crystal  space group  case  method  result
ordered In0.25Al0.75As0.5Sb0.5 (11-20) surface  R3m, No. 160  film thickness 4.3 Å  r2SCAN+D3(BJ)-ATM  E_vac − E_VBM 5.49 eV
FeCo8  I4/mmm  -  HSE  electronic density of states near the Fermi level (within about 0.2 eV) 0.269 states/eV per atom; spin polarization P close to the Fermi level -29.22 %; maximum atom-resolved spin moment 3.266 μ_B
ZnRuHf2  P4/mmm, No. 123  neutral Hf vacancy, vs. pure elements, 32 atoms/cell  GGA-PBEsol  defect formation energy 2.75 eV
CuInSn2  P4/mmm  neutral In vacancy, 32-atom cell  GGA-PBEsol  electronic density of states near the Fermi level (within about 0.4 eV) 0.395 states/eV per atom
HfMg2O4 (100) surface  C2/m, No. 12  film thickness 15.8 Å  HISS+SOC  E_vac − E_VBM 8.02 eV
RbCO2 (010) surface  Pbam, No. 55  film thickness 11.3 Å  TASK  vacuum work function 3.50 eV
Ag6Au2Sb  Immm, No. 71  -  r²SCAN  volume per atom 18.3 A^3/atom
FeZr6Sb2  P31m, No. 157  Sc incorporated on the Zr sublattice (14-fold site), 1-in-18 replacement  r²SCAN  electronic density of states near the Fermi level (within about 0.4 eV) 0.911 states/eV per atom
CrCo5Ga4  P4/mmm  -  PBEsol+DMFT  calculated energy gap 0.00 eV
In8Sn  I4/mmm  (001) surface, 7.5 Å film  GGA-PBEsol  calculated energy gap 0.00 eV
BiKSeTe (11-20) surface  R3m, No. 160  film thickness 10.9 Å  PET-OMAD-S (machine-learned potential)  surface energy γ 0.40 J m-2
CuMoTiHf  P4mm, No. 99  -  HSE  calculated energy gap 0.00 eV